Calculated properties

At the PBEsol level, ordered In0.5Ga0.5N [No. 156] (-1.5% uniaxial strain along [1-100]) shows a strain energy per atom of 1.868 meV per atom and an axial stress under uniaxial loading (tensile positive) of -2.898 GPa.

At the r2SCAN level, an isolated sheet of WSSe (remark: without LO-TO splitting) shows an ω_max(Γ) of 419 cm⁻¹.

According to PBE, an isolated sheet of VAsCl has a magnetic moment per atom of 0.3 μB/atom.

At the MACE-MPA-0 (machine-learned potential) level, Ga4Ge [No. 166] shows a ΔH_f of 0.1 eV per atom.

At the WC level, NbMoN2 [No. 194] shows a density of states within about 0.2 eV of the Fermi energy of 0.332 states/eV per atom.

According to PBE, PbSrTa2O6 [P4/mmm] has a ΔH_f of -2.5 eV per atom.

At the HSE06@PBE level, ordered MoS0.25Se1.75 [No. 156] (-2.4% biaxial strain in the (0001) plane) shows a calculated band-gap energy of 1.1 eV.

According to PBE, ordered Zr0.25Ti0.75N [No. 12] (+1% biaxial strain in the (010) plane) has a calculated band-gap energy of 0.0 eV.

At the r2SCAN level, Ti3V2S2Se8 [No. 156] shows a magnetic moment per atom of 0.1 μB/atom.

According to PBE+D3, GaTe [P63mc] (remark: doubtful: it includes the strain energy of another functional's geometry) has a ΔH_f of -0.4 eV per atom. In the lab, GaTe (C2/m) shows a formation enthalpy of -0.40421 eV/atom (298 K, calorimetry).

According to PBEsol, In2GaN3 [No. 156] has an a of 3.417 angstrom, a length of lattice vector c of 16.75 angstrom, a density ρ of 6.695 g/cm3 and an average distance from each atom to its closest neighbor of 2.054 angstrom.

According to PW91, CsCuF2 [No. 166] (remark: doubtful) has a harmonic average of the effective mass of holes over crystal directions of 5.158 m0.